Computed values

rhombohedral Ca₃LaPt₈ (R3m) by r2SCAN => mean Bader basin volume (Ca) 12.8 Å³, mean Bader basin volume (La) 19.8 Å³, mean Bader basin volume (Pt) 21.2 Å³
rhombohedral Tl₂HgSn₃Br₈ (R3m) by r²SCAN+rVV10 => mean Bader basin volume (Tl) 38.3 Å³, mean Bader basin volume (Hg) 49.1 Å³, mean Bader basin volume (Sn) 23.8 Å³, mean Bader basin volume (Br) 40.4 Å³